Task: estimate the BEEF-vdW on rev-vdW-DF2 geometries result for an ordered monolayer of the carboxylic acid C19H38O2 (R-COOH → RCOO* + ½ H2, R = octadecyl) on bare (100)-oriented copper surface (5.26 molecules per nm², 2 per cell) (remark: this kind of calculation missed its lab check; such changes were mostly too negative).
Answer: work function shift ΔΦ on coating -0.62 eV